Ta2TiC3 (space group Pmmm), C-site N (N_C) (site 2 of 4), x_N = 4.17% / DFT-PBEsol / mean density of states in a window of roughly ±0.4 eV centred on EF 0.312 states/eV per atom
(100) AgZn2AlSe4 surface (space group I-42m), film 14.4 angstroms in thickness / PBEsol+D3(BJ) / conduction band minimum below the vacuum level 4.9 eV